DFT results

When *CCHCHCCHCHCH$_2$CO + *O → *CCHCHCCHCHCHCO + *OH on Rh(211) is calculated with r2SCAN+rVV10//rev-vdW-DF2 (remark: not checked against measurements; the slab's lower magnetic state isn't used), the reaction energy E$_{rxn}$, non-interacting separate adsorbates is -0.33 eV. We ran r2SCAN+rVV10//rev-vdW-DF2 on the surface reaction AlF(ads) + H(ads) → Al(ads) + HF(ads) on Al-terminated Al$_3$Ti(110) (remark: the same calculation in rev-vdW-DF2 missed its lab check; a lower path, on which other bonds change too, may exist) and found that its ΔE‡ from the separately adsorbed reactants is 2.22 eV. When the reaction [C5H7O2]* + HfCp(OMe)3 → OMe* + [C5H7O2]Hf(C5H5)(OMe)2 (HfCp(OMe)3 = (cyclopentadienyl)trimethoxohafnium) at a full inhibitor layer of acetylacetone (enol) (bound by Hacac + NH2* → C5H7O2* + NH3; 3.4 per nm²), less one molecule per cell, on a-Si$_3$N$_4$ with an areal density of 4.3 per nm² for NH$_2$ and 4.3 per nm² for NH (1.16 nm² slab cell, gas phase at 10 Pa) is calculated with transition-state theory on HSE06-D3(BJ)//r2SCAN+rVV10 (remark: not checked against measurements; an unconfirmed saddle; its edge-sharing tetrahedra may be unusually reactive; one patch of a glass that a learned potential made; the slab has a lower form; with estimated vibrations), the log10(net TOF / s⁻¹) at 150 °C, without competing reactions is -32.0, the log10(net TOF / s⁻¹) at 250 °C, without competing reactions is -27.0 and the log10(net TOF / s⁻¹) at 350 °C, without competing reactions is -23.6. We ran r2SCAN+rVV10 on the band of the Si-O stretch of OH bonded to Hf and Si (mixed with the motion of the slab's own bonds; one mode per cell) at the reacting site before the step O-HfCl3* + H2S → O-HfCl2(SH)* + HCl (earlier: HfCl4 binds at O-H and loses Cl as HCl) on α-cristobalite SiO2(101) with 4.9 single silanols per nm² (1.6 nm² cell) and found that its ⟨d⟩ of the stretching bonds is 1.675 Å and its Cartesian harmonic force constant k coupling the two atoms along their bond is 18.7 eV/Å². When CH$_3$CHC(CH)CHCHCH* on Si-terminated CoSi$_2$(111) is calculated with r2SCAN+rVV10//rev-vdW-DF2 (remark: the same calculation in rev-vdW-DF2 missed its lab check), the formation energy w.r.t. CH$_4$(g) + H$_2$(g) is 7.40 eV. When a Si dangling bond bonded to three C atoms near the interface between nitrided SiO$_2$ and the polar faces of 4H-SiC (0.7 Å into the 4H-SiC from interface 1, the Si face, (0001), of 4H-SiC against nitrided SiO2, total charge 0, reaction: Si-H + H′2 → Si-H′ + HH′) is calculated with RPBE (remark: one path at one site in one model; the same calculation in HSE06 missed its lab check), the energy barrier from the initial state to the transition state is 2.31 eV, the reverse activation energy is 2.31 eV and the E$_{FS}$ − E$_{IS}$ is 0.00 eV. When the first transition state in the aqueous cleavage of the Si-N bond of Si(NH2)3-N(CH3)SiH3 (a cluster model of SiCN) by HF with H3O⁺ (3 further explicit waters, etchant at 1 mol/L, its parts already together, associative path; at this point: Si-F forms) is calculated with B3LYP-D4/C-PCM, the r(Si–N_leaving) is 1.720 Å, the imaginary frequency (absolute value) is 127 cm⁻¹, the d(Si–F) of the forming bond is 2.333 Å and the angle of the bond being formed to the leaving-group bond is 174 deg. We ran LAK + Landauer transport on Ti at the Σ7 (21-30)[0001] symmetric tilt grain boundary in hcp Ru (substituting for Ru, 1.64 solute atoms per nm²) (remark: the same calculation in r2SCAN missed its lab check on pure metals' clean boundaries; may not be converged) and found that its excess specific resistance relative to the clean boundary is 0.092 fΩ m², its RA is 0.671 fΩ m², its average electron reflection coefficient is 49.6 % and its specific Landauer conductance (per unit area) is 0.7403 ×10¹⁵ S/m².